vanadium chromium bromide (VCrBr$_6$), sheet; DFT-HSE06; largest spin moment on one atom: 3.098 μB
2H-CuGaO$_2$ (space group P6$_3$/mmc, hexagonal), O-site N (NO), 1 in 16; DFT-PBEsol; largest spin moment on one atom: 0.133 μB